rhombohedral Al₂PBi in R3m, rhombohedral by PBE+D3 (remark: doubtful) → DOS within ~0.2 eV of EF 0.045 states/eV per atom
cubic ScSe in Fm3̄m, cubic, on the lattice of YSe by PW91 → DOS within ~0.2 eV of EF 0.847 states/eV per atom, average Fermi velocity 5.022 10⁵ m/s
Pd3Bi2S2 in R-3m, +2.4% shear strain between [0001] and [1-100] by DFT-PBEsol → DOS within ~0.2 eV of EF 0.449 states/eV per atom, energy relative to the unstrained structure 1.254 meV per atom, stress in shear 0.825 GPa
tetragonal TaVS₅ in I4mm, tetragonal by DFT-r2SCAN → DOS within ~0.2 eV of EF 0.562 states/eV per atom